Cl out-diffusion at the Si-terminated C54-TiSi2(111) surface, axes a < b < c, 1.5 Cl atoms/nm², from its most stable site 2.15 to 4.3 Å deep to that on the surface
functional: r²SCAN+rVV10 on rescaled rev-vdW-DF2 geometries
remark: not checked against measurements; the clean surface is partly reconstructed; metastable, as a structure with a displaced host atom lies over 1 eV lower; the saddle leads to a state with a displaced host atom; not the effective barrier, as the route passes a lower minimum that would trap the atom
energy of the saddle point relative to the starting site (without zero-point energy): 0.09 eV

oxygen in-diffusion at the Al-terminated (001) surface of θ-CuAl2, weakest-bound of 4 O adatoms per supercell (5.5 atoms/nm²), from its preferred subsurface site in the top 2.15 Å to its preferred site 2.15 to 5 Å below the surface, others still adsorbed
functional: r²SCAN+rVV10 on rescaled rev-vdW-DF2 geometries
remark: not checked against measurements; not the effective barrier, as the route passes a lower minimum that would trap the atom
energy of the saddle point relative to the starting site (without zero-point energy): 1.56 eV

outward diffusion of O at the Si-terminated tetragonal MoSi2(112) surface, the most weakly bound atom of an adsorbed layer of 9.7 O atoms/nm² (8 per cell), with the others left on the surface, from its most stable site 2.15 to 4.3 Å deep to that up to 2.15 Å deep
functional: BEEF-vdW on rescaled rev-vdW-DF2 geometries
remark: not checked against measurements; the layer reconstructs the surface, and other reconstructions may be lower; a lower minimum on the inner side makes the barrier from there higher; not the effective barrier, as the route passes a lower minimum that would trap the atom
energy of the saddle point relative to the starting site (without zero-point energy): 0.55 eV

outward diffusion of F at the Ir(111) surface, 1.7 F atoms/nm², from its most stable site 2.15 to 4.3 Å deep to that on the surface
functional: r²SCAN+rVV10 on rescaled rev-vdW-DF2 geometries
remark: not checked against measurements; the saddle leads to a state with a displaced host atom; not the effective barrier, as the route passes a lower minimum that would trap the atom
energy of the saddle point relative to the starting site (without zero-point energy): 0.38 eV

P diffusion into the Al-terminated Al3Ti(110) surface, 1.4 P nm⁻², initial state: lowest-energy site ≤ 2.15 Å deep, final state: lowest-energy site 2.15–5 Å deep
functional: rev-vdW-DF2
remark: not checked against measurements; a host atom moved far off its site; metastable, as a structure with a displaced host atom lies over 1 eV lower; the saddle leads to a state with a displaced host atom; not the effective barrier, as the route passes a lower minimum that would trap the atom
energy of the saddle point relative to the starting site (without zero-point energy): 0.61 eV

outdiffusion of sulfur at the NiSi2(111) surface with Si termination, 2.0 S atoms/nm², from the lowest-energy site at a depth of 2.58–5.16 Å to the lowest-energy site within 2.58 Å below the surface
functional: RPBE on rescaled rev-vdW-DF2 geometries
remark: not checked against measurements; a whole plane shifted sideways, so it may depend on the slab's size; not the effective barrier, as the route passes a lower minimum that would trap the atom
energy of the saddle point relative to the starting site (without zero-point energy): 0.45 eV

outward diffusion of B at the N-terminated ε-TaN(10-11) surface, boron at 1.2 atoms/nm², resurfacing from the most favorable site at most 2.15 Å deep to the most favorable surface site
functional: r²SCAN+rVV10 on rescaled rev-vdW-DF2 geometries
remark: not checked against measurements; metastable, as a structure with a displaced host atom lies over 1 eV lower; a lower route may have been missed; the saddle leads to a state with a displaced host atom; not the effective barrier, as the route passes a lower minimum that would trap the atom
energy of the saddle point relative to the starting site (without zero-point energy): 0.80 eV